Within HSE06 ΔSCF on r2SCAN+rVV10 geometries, a surface O atom (bonded to Si, and to W of the adsorbate; 0.3 Å below the adsorbate-free surface's top heavy atom) beside the adsorbed product of the step O-WCl4* + NH3 → O-WCl3(NH2)* + HCl (earlier: WCl5 binds at O-H and loses Cl as HCl) on α-cristobalite SiO2(101) surface with 4.9 single silanol groups per nm² (coverage 0.61 per nm²) (remark: its lab check passed, but had no case like this; the product may have lower forms) is found to have a core-level O 1s binding energy (from the vacuum level of the adsorbate-free surface, calibrated to one measured line) of 537.31 eV and a core-level O 1s binding-energy shift (relative to the substrate's own line) of -0.64 eV.

A surface O atom (bonded to 2 Hf, and to C of the adsorbate; 0.1 Å below the adsorbate-free surface's top heavy atom) beside reacted hexafluorobutadiene (split into C4F5 (on Hf and O) and F (on Hf)) on fluorinated monoclinic HfO2(001), with 7.6 bridging F per nm² (coverage 0.95 per nm²) was studied in HSE06 ΔSCF on r2SCAN+rVV10 geometries (remark: its lab check passed, but had no case like this; one of several forms of this termination; the surface is metastable, as it has a lower form; other products may be lower), where its core-level O 1s binding energy (from the vacuum level of the adsorbate-free surface, calibrated to one measured line) equals 538.33 eV and its core-level O 1s binding-energy shift (relative to the substrate's own line) equals 1.85 eV.

Within PBEsol ΔSCF on r2SCAN+rVV10 geometries, a surface O atom (bonded to H and Zn, and to Hf of the adsorbate; donating an H bond to O; level with the adsorbate-free surface's top heavy atom) beside reacted Hf(NMe2)4 (turned into C8H25HfN4 (with H from the slab, on O)) on hydroxylated wurtzite ZnO(10-10) with 3.0 terminal OH, 3.0 bridging OH and 3.0 H2O per nm² (coverage 0.75 per nm²) (remark: its lab check passed, but had no case like this; other products may be lower) is found to have a core-level O 1s binding energy (from the vacuum level of the adsorbate-free surface, calibrated to one measured line) of 535.89 eV and a core-level O 1s binding-energy shift (relative to the substrate's own line) of 0.84 eV.

Within HSE06 ΔSCF on r2SCAN+rVV10 geometries, a surface O atom (bonded to Zn and Ga, and to Si of the adsorbate; 0.5 Å below the adsorbate-free surface's top heavy atom) beside intact adsorbed SiH2(NHtBu)2 on a-InGaZnO4 functionalized with OH at 6.9 groups/nm² (coverage 0.43 per nm²) (remark: its lab check passed, but had no case like this; one small patch, and a learned potential made the glass; the surface is metastable, as it has a lower form; a bond of the surface opens) is found to have a core-level O 1s binding energy (from the vacuum level of the adsorbate-free surface, calibrated to one measured line) of 535.39 eV and a core-level O 1s binding-energy shift (relative to the substrate's own line) of 0.85 eV.